Simulation summary

Formula	Space group	System	Theory	Remark	Result
AgCu3Au3In	P-6m2	1 + 1 superlattice	TM	doubtful: it includes the strain energy of another functional's geometry	energy of formation 0.00 eV/atom
V3Mo3Sn2	R32	1 + 1 superlattice	TPSS	-	density of states within about 0.4 eV of the Fermi level 0.578 states/eV per atom
ZnGa2Se2S2	Cmm2	1 + 1 superlattice	HLE17	-	calculated band gap 1.82 eV
FrKAgAuTe2	P3m1	1 + 1 superlattice	HSEsol	-	volume 33.5 Å³/atom